DD-r²SCAN predicts that substitutional Zn on the Al site in sapphire (aluminum oxide) (spin state with total moment 2 μB for defect charge +1 and 1 μB for defect charge 0) has a mass-weighted structural difference ΔQ = (Σ mi ΔR_i²)^½ between charge states +1 and 0 of 3.17 amu^½ Å and a largest atom displacement on changing charge state, +1/0 of 0.23 Å.